Simulation summary

rhombohedral ordered Si₀.₅Ge₀.₂Sn₀.₃ [No. 160], -3% biaxial strain parallel to (0001) by PBEsol => theoretical energy gap 0.0 eV